Calculated properties

When the reaction Si2H6(g) → SiH3* + SiH3* (dissociative adsorption) at two neighbouring atoms of a step's edge (bare Si and bare Si) on otherwise H-terminated Si(001)-(2×1) with nonrebonded SB steps (4.73 nm² supercell) is calculated with HSE06-D3(BJ)//r²SCAN+rVV10 (remark: not checked against measurements), the ΔE_ads before reaction (negative if bound) is -0.61 eV and the reaction energy relative to the separated reactants is -2.71 eV.

When the reaction O-H* + MoOCl4 → O-MoOCl3* + HCl (first ligand exchange) on silanol-terminated SiO2(101) in the α-cristobalite structure, α_OH = 4.9 OH/nm² (single silanols only) (1.63 nm² supercell) is calculated with rev-vdW-DF2//r²SCAN+rVV10 (remark: not checked against measurements), the ΔE_ads before reaction (negative if bound) is -0.76 eV, the overall reaction energy, from separated reactants to separated products is 0.01 eV, the energy of reaction from isolated reactants to isolated products, at the best site identified is -0.22 eV, the product-complex energy relative to the separated reactants (products adsorbed, not yet desorbed) is -0.63 eV and the E_des (product) is 0.64 eV.